Simulation summary

- Cs5Cd4As2Te2I3 (P4/mmm): r2SCAN+rVV10 net magnetization 0.00 μB per atom
- MgMn₂Rh₄Hg₂H (I4/mmm, tetragonal): r2SCAN (remark: the magnetic order is undecided) net magnetization 0.00 μB per atom
- Sn2Nb2O7 (P21): r2SCAN+rVV10 net magnetization 0.00 μB per atom
- Ti₃Sn₂B₄ (Immm, orthorhombic): r2SCAN net magnetization 0.00 μB per atom
- NaCa₄B₃N₆ (Im3̄m, cubic): r2SCAN+rVV10 net magnetization 0.00 μB per atom
- CaMo₃S₄ (P1̄, triclinic): r2SCAN net magnetization 0.00 μB per atom
- MgSc₇In₈Te₁₆ (C2/m, monoclinic): r2SCAN+rVV10 net magnetization 0.00 μB per atom
- Cs₅K₃BaTi₂O₉ (P1̄, triclinic): r2SCAN net magnetization 0.00 μB per atom
- Ca2Lu2O5 (R-3m): HSE06 net magnetization 0.00 μB per atom
- ordered Zr₀.₈Ti₀.₂C (C2/m, monoclinic): r2SCAN net magnetization 0.00 μB per atom
- Mn4Rh3Te4 (I-42m): r2SCAN net magnetization 1.55 μB per atom
- Pb15GdPS15 (I4mm): r2SCAN+rVV10 (remark: the magnetic order is undecided) net magnetization 0.22 μB per atom
- CaAl3SiN5 (P21): r2SCAN net magnetization 0.00 μB per atom
- ordered Hf₀.₅Ti₀.₅O₂ (P1̄, triclinic): HSE06 net magnetization 0.00 μB per atom
- Ta₃V₃MoSe₁₄ (R3, rhombohedral): r2SCAN+D4 (remark: the magnetic order is undecided) net magnetization 0.28 μB per atom
- Cs2Li2Ni3Mn2O6(AsO4)2 (P-1): r2SCAN+U+rVV10 (remark: the magnetic order is undecided) net magnetization 0.32 μB per atom
- In₂TeSe₂ (C2, monoclinic): r2SCAN+rVV10 net magnetization 0.00 μB per atom
- CoPt₃Cu (R3m, rhombohedral): r2SCAN (remark: the magnetic order is undecided) net magnetization 0.55 μB per atom
- Ag₂HgSI₂ (Cmc2₁, orthorhombic): r2SCAN+rVV10 net magnetization 0.00 μB per atom
- Hf₁₂Al₄C₉ (C2/m, monoclinic): r2SCAN net magnetization 0.00 μB per atom
- GdCd₇Zn₈AsTe₇Se₈ (R3m, rhombohedral): r2SCANh net magnetization 0.22 μB per atom
- Ti₂B₁₆ON₁₆(BO₃)₂ (P3̄, trigonal): r2SCAN net magnetization 0.00 μB per atom
- Cs₂Ga(NH₂)F₄ (P2₁, monoclinic): HSE06 net magnetization 0.00 μB per atom
- Ti₅N₆ (P4̄m2, tetragonal): r2SCAN net magnetization 0.00 μB per atom
- AgAlSi₃O₈ (P1̄, triclinic): HSE06 net magnetization 0.00 μB per atom
- InAlO₃ (R3c, rhombohedral): HSE06 net magnetization 0.00 μB per atom
- RbIn₉As₈Te₂ (P4₂/mmc, tetragonal): r2SCAN+rVV10 net magnetization 0.00 μB per atom
- ScPaHf23Si7O64 (P-42m): r2SCAN net magnetization 0.00 μB per atom
- PrCo₂P₂ (I4/mmm, tetragonal): r2SCAN (remark: 4f moments left out) net magnetization 0.34 μB per atom
- Zr₃GaO (Cmcm, orthorhombic): r2SCAN net magnetization 0.00 μB per atom
- Yb₆Ga₂As₂Se₅ (R3̄m, rhombohedral): r2SCAN+rVV10 net magnetization 0.00 μB per atom
- NbGeSb (P4/nmm): r2SCAN net magnetization 0.00 μB per atom